Simulation summary

We ran DFT-r2SCAN on the (110) monoclinic Fe$_6$Ge$_5$ surface in No. 12 (terminated by a half-occupied layer of FeGe over Ge) and found that its work function Φ is 4.4 eV.

We ran DFT-r2SCAN on the (11-20) surface of Y3Mg3RhCuZn in P-6 (ending in Y over Mg) and found that its work function Φ is 3.1 eV.

When the (10$\bar{1}$0) hexagonal Cr$_6$MgP$_4$ surface in No. 187 (terminated by a half-occupied layer of Mg over 2 Cr) is calculated with DFT-r2SCAN, the work function Φ is 3.8 eV.

We ran DFT-r2SCAN on the (001) tetragonal Ni$_4$ZrSc$_5$ surface in No. 123 (terminated by Sc over Ni, Sc, Ni, Sc, Ni, Sc and Ni) and found that its work function Φ is 3.5 eV.

When the (11$\bar{2}$3) rhombohedral Al$_7$Au$_3$Ca surface in No. 167 (terminated by Al over Ca) is calculated with DFT-r2SCAN, the work function Φ is 4.0 eV.

We ran DFT-r2SCAN on the (100) tetragonal ZnRuY$_2$ surface in No. 123 (terminated by 2 Y over RuZn) and found that its work function Φ is 3.2 eV.

We ran r2SCAN+rVV10 on the (001) surface of Ag3BiTe4 in C2/m (ending in half a plane of AgBi over Te) and found that its work function Φ is 4.6 eV.

We ran DFT-r2SCAN on the (010) orthorhombic AgLaAs$_2$ surface in No. 57 (terminated by a half-occupied layer of Ag over 2 As) and found that its work function Φ is 4.0 eV.

When the (100) cubic Ni$_2$Sc surface in No. 227 (terminated by a half-occupied layer of Ni over Sc) is calculated with DFT-r2SCAN, the work function Φ is 3.8 eV.

We ran DFT-r2SCAN on the (0001) trigonal Ti$_3$FeS$_6$ surface in No. 163 (terminated by Ti over 3 S) and found that its work function Φ is 2.7 eV.

We ran DFT-r2SCAN on the (100) surface of CaCo2Ga3 in Cmcm (ending in Ga over Co) and found that its work function Φ is 4.7 eV.

We ran DFT-r2SCAN on the (110) cubic Al$_2$Ni$_6$Tm$_3$ surface in No. 229 (terminated by Tm$_2$Ni$_2$Al$_2$ over 2 Tm) and found that its work function Φ is 3.9 eV.

When the (111) cubic OsCaBa$_2$O$_6$ surface in No. 225 (terminated by Ba over 3 O) is calculated with DFT-r2SCAN, the work function Φ is 3.3 eV.

When the (10-11) surface of Hf2MnFe3 in R-3m (ending in Hf over Fe) is calculated with DFT-r2SCAN, the work function Φ is 3.8 eV.

We ran DFT-r2SCAN on the (010) monoclinic SnInPt$_2$Ba surface in No. 11 (terminated by SnInPt2Ba over SnInPt2Ba) and found that its work function Φ is 3.6 eV.

When the (10$\bar{1}$1) CaCu5-type Fe$_5$Y surface (terminated by Fe over Fe and Fe) is calculated with DFT-r2SCAN, the work function Φ is 3.7 eV.

We ran r2SCAN+rVV10 on the (0001) rhombohedral VAg$_3$Se$_3$S surface in No. 160 (terminated by V over 3 Se) and found that its work function Φ is 4.9 eV.

We ran DFT-r2SCAN on the (100) monoclinic Ti$_4$GeSi$_3$ surface in No. 11 (terminated by 2 Ti over GeSi) and found that its work function Φ is 3.9 eV.

When the (112) tetragonal SnPd$_5$P surface in No. 123 (terminated by 2 Pd over PdSnP) is calculated with DFT-r2SCAN, the work function Φ is 4.8 eV.

When the (001) surface of CaRu2GeC in Cmcm (ending in half a plane of CaGe over Ru) is calculated with DFT-r2SCAN, the work function Φ is 3.0 eV.

We ran DFT-r2SCAN on the (013) orthorhombic Sn$_5$Nb$_6$ surface in No. 71 (terminated by 2 Sn over Nb) and found that its work function Φ is 4.5 eV.

We ran DFT-r2SCAN on the (10$\bar{1}$0) trigonal Al$_2$Ga$_2$ScLa surface in No. 164 (terminated by a half-occupied layer of LaSc over GaAl) and found that its work function Φ is 3.0 eV.

We ran DFT-r2SCAN on the (10-10) surface of Ti2InC in P63/mmc (ending in In (out of Ti2In) over 2 Ti (out of Ti2In) and 2 C) and found that its work function Φ is 4.1 eV.

When the (110) cubic GaVCo$_2$ surface in No. 225 (terminated by GaVCo2 over GaVCo2) is calculated with DFT-r2SCAN, the work function Φ is 4.8 eV.

We ran DFT-r2SCAN on the (001) monoclinic Fe$_2$Er$_2$Si$_2$C surface in No. 12 (terminated by Si over Fe) and found that its work function Φ is 4.9 eV.

We ran DFT-r2SCAN on the (001) orthorhombic GaIrY surface in No. 62 (terminated by Y over Ir) and found that its work function Φ is 2.9 eV.

We ran DFT-r2SCAN on the (001) tetragonal RuNb surface in No. 123 (terminated by a half-occupied layer of Ru over Nb) and found that its work function Φ is 3.9 eV.

We ran r2SCAN+rVV10 on the (0001) surface of LaI in P63/mmc (ending in half a plane of I over La) and found that its work function Φ is 3.6 eV.

We ran DFT-r2SCAN on the (101) tetragonal Sn$_2$Co$_2$Th surface in No. 129 (terminated by Th over CoSn) and found that its work function Φ is 3.5 eV.

When the (101) tetragonal TiGeSb surface in No. 129 (terminated by Sb over Ge) is calculated with DFT-r2SCAN, the work function Φ is 4.7 eV.

When the (001) tetragonal In$_2$SbAs surface in No. 115 (terminated by Sb over In) is calculated with r2SCAN+rVV10, the work function Φ is 5.3 eV.

When the (10-11) surface of Y10Ga3Sb3 in P-62m (ending in YSb over Y) is calculated with DFT-r2SCAN, the work function Φ is 3.1 eV.